Simulation summary

Ir3AgCu4 [Pmm2]; SevenNet-l3i5 (machine-learned potential) (remark: without LO-TO splitting); highest zone-center phonon 217 cm⁻¹
KAgRuCl6 [P312]; MACE-MPA-0 (machine-learned potential) (remark: without LO-TO splitting); highest zone-center phonon 301 cm⁻¹